## LiVAlH6 (P-31c)
r²SCAN results
density ρ: 2.06 g/cc
formation energy with respect to competing phases: 77 meV per atom
cohesive energy of the solid: 2.81 eV/atom

## NaGeO(PO₄) (#33)
r²SCAN results
density ρ: 3.60 g/cc
formation energy with respect to competing phases: 0 meV per atom
cohesive energy of the solid: 5.01 eV/atom

## CaFeOS (P63mc)
r²SCAN results
density ρ: 3.51 g/cc
formation energy with respect to competing phases: 44 meV per atom
cohesive energy of the solid: 5.04 eV/atom

## brannerite UTi₂O₆
GGA-PBE results
density ρ: 6.29 g/cc
formation energy with respect to competing phases: 12 meV per atom
cohesive energy of the solid: 7.06 eV/atom
density of states at the Fermi level: 0.83 per eV per atom
measured: density = 6.35 g/cm³ (brannerite, single crystal)

## PbAuF₈ (#1)
r²SCAN results
density ρ: 5.92 g/cc
formation energy with respect to competing phases: 24 meV per atom
cohesive energy of the solid: 2.84 eV/atom

## Li5ON (P-6m2)
r²SCAN results
density ρ: 1.35 g/cc
formation energy with respect to competing phases: 144 meV per atom
cohesive energy of the solid: 3.18 eV/atom

## FeNiH (#123)
r²SCAN results
density ρ: 7.83 g/cc
formation energy with respect to competing phases: 80 meV per atom
cohesive energy of the solid: 3.87 eV/atom
density of states at the Fermi level: 0.29 per eV per atom

## TaReSi (#46)
GGA-PBE results
density ρ: 14.47 g/cc
formation energy with respect to competing phases: -33 meV per atom
cohesive energy of the solid: 7.34 eV/atom
density of states at the Fermi level: 0.34 per eV per atom

## FeCo₃Rh₄ (#229)
GGA-PBE results
density ρ: 10.13 g/cc
formation energy with respect to competing phases: 146 meV per atom
cohesive energy of the solid: 5.24 eV/atom
density of states at the Fermi level: 1.31 per eV per atom

## BaMn₂N₂ (#119)
r²SCAN results
density ρ: 5.97 g/cc
formation energy with respect to competing phases: 90 meV per atom
cohesive energy of the solid: 4.20 eV/atom
density of states at the Fermi level: 0.18 per eV per atom

## RbCo₂F₆ (#131)
r2SCAN+U results
density ρ: 4.15 g/cc
formation energy with respect to competing phases: 60 meV per atom

## Li2HgO2 (R-3m)
r²SCAN results
density ρ: 6.61 g/cc
formation energy with respect to competing phases: -80 meV per atom
cohesive energy of the solid: 3.29 eV/atom

## Gd₃Pt₂AuBi₃ (#156)
r²SCAN results
density ρ: 11.83 g/cc
formation energy with respect to competing phases: 55 meV per atom
cohesive energy of the solid: 4.71 eV/atom
density of states at the Fermi level: 0.45 per eV per atom

## MgNi₂F₉ (#1)
r2SCAN+U results
density ρ: 3.90 g/cc
formation energy with respect to competing phases: 70 meV per atom

## CeGd₂Au₂ (#55)
r²SCAN results
density ρ: 10.61 g/cc
formation energy with respect to competing phases: 50 meV per atom
cohesive energy of the solid: 4.43 eV/atom
density of states at the Fermi level: 0.96 per eV per atom

## K₂HgPt₂Te₄ (#12)
GGA-PBE results
density ρ: 6.25 g/cc
formation energy with respect to competing phases: 119 meV per atom
cohesive energy of the solid: 3.01 eV/atom